First-principles data

Zr4Ti2BSb2 (Amm2)
functional: TM
remark: doubtful: it includes the strain energy of another functional's geometry
Ti6BSb2–Zr6BSb2 mixing energy (P-62m endmembers as reference): -20.34 meV per atom